## the gas-phase ion-pair formation e⁻ + Zn(OiPr)2 → Zn(OiPr)⁻ + OiPr⁺ (rearranged) + e⁻
ωB97M-V//ωB97X-D3(BJ) results
remark: not checked against measurements
thermochemical threshold energy at 0 K: 7.48 eV